Calculated properties

formula, case, functional, remark, initial-state Bader charge of Pt (no core hole) [e], "Bader charge on core-ionised Pt, counting the hole's positive charge [e]"
clean Pt(111), "surface Pt atom (bonded to 9 Pt, and to C and 2 Co of the adsorbate; 0.2 Å above the adsorbate-free surface's top heavy atom) beside the adsorbed product of the step CCTBA → CO* + C11H10Co2O5* (CCTBA dissociates at its Co-C bond), 0.94 nm⁻² coverage", r2SCAN on r2SCAN+rVV10 geometries, the program warned about the relaxation's electronic state; the product may have lower forms, -0.07, -0.01